First-principles data

1. cubic GaN(110)/cubic Ge(110): r2SCAN+rVV10 W_sep 1.81 J m⁻², shortest interatomic distance across the interface 1.94 Å, potential step due to the interface dipole -0.49 eV